DFT results

monoclinic ordered K1.5Na0.5RuO4 [C2/c, No. 15] by DFT-r2SCAN → net moment 0.0 μB/atom
cubic La3TlC [Pm-3m, No. 221] by DFT-r2SCAN → net moment 0.0 μB/atom